First-principles data

1. ZnIn₂GeO₆ in #146, -2.4% axial strain in the [0001] direction: MN15 computed minimum vertical band gap 5.435 eV
2. BaP2O4H4 in Ccce, +0.5% uniaxial strain along [001]: GW (G0W0 from PBEsol) computed minimum vertical band gap 7.680 eV
3. Na₄NiPtSe₄ in #8: evGW0@PBEsol computed minimum vertical band gap 1.669 eV
4. C6H14N2 in P21/c, +1.5% biaxial strain in the (001) plane: DD-PBE0 computed minimum vertical band gap 7.954 eV
5. C₄H₉NO₂Se in #2, keeping the C₄H₉NO₂S lattice: evGW@r2SCAN computed minimum vertical band gap 7.848 eV
6. Hf₄O₄TeS₃ in #107: r2SCAN+D3(BJ) computed minimum vertical band gap 1.663 eV
7. MgV₂O₂F₈ in #12, biaxial ε∥ = +2%, (001) plane: v2-sregTM computed minimum vertical band gap 3.605 eV
8. wurtzite InSb in #186: HSE06 (remark: doubtful: the gap is so narrow that the bands may be crossed or inverted) computed minimum vertical band gap 0.109 eV; vs experiment: InSb (ZnS type, F-43m): band gap = 0.17 eV (298 K)
9. SnTeS₄ in #10, strained +3% in shear between [100] and [010]: GW (G0W0 from r2SCAN) computed minimum vertical band gap 1.808 eV
10. Ti₂Au₂AlTl in #115: PBEsol computed minimum vertical band gap 0.496 eV
11. BaPdS₂ in #63, -3% (001) biaxial strain, out-of-plane dimension fixed: PBE0 computed minimum vertical band gap 2.168 eV
12. SnS in #11: HSE06 computed minimum vertical band gap 1.430 eV, hole eff. mass (directional harmonic avg.) 0.188 m0; vs experiment: SnS (orthorhombic, Pnma): smallest direct gap = 1.3 eV (approximate), hole mass = 0.95 m_e (density-of-states)